DFT results

Crystal & Space group & Functional & Volume per atom [Å^3/atom] \\
\hline
Cs2Rb2PtH4 & I4/mmm & r2SCAN+rVV10 & 26 \\
TaWB$_{2}$ & Amm2 & r2SCAN meta-GGA & 11 \\
ThHgBiN & P4/nmm & DFT-LDA & 22 \\
Ba$_{2}$Pt & Pnma & DFT-LDA & 40 \\
HfTaNb$_{4}$ & P$\bar{3}$m1 & r2SCAN meta-GGA & 19 \\
KNi$_{2}$As$_{2}$ & I4/mmm & r2SCAN+rVV10 & 20 \\
cubic perovskite CsCdF3 & Pm-3m & r2SCAN meta-GGA & 18 \\
Li$_{6}$V$_{9}$O$_{8}$(PO$_{4}$)$_{4}$ & P$\bar{3}$m1 & r2SCAN+U & 10 \\